## MgO/BeO superlattice (rock salt, (111) orientation), 5/1 cation-layer stacking, stress-free
DFT-LDA results
remark: not checked against measurements
E − [0.833 E(rs-MgO) + 0.167 E(wz-BeO)]: 148.2 meV per formula unit